According to rev-vdW-DF2, neutral B_{i} in cubic Fe3Sn7 (Im-3m, No. 229) (40-atom supercell) has a calculated energy separation between the highest filled and lowest empty states of 0.000 eV.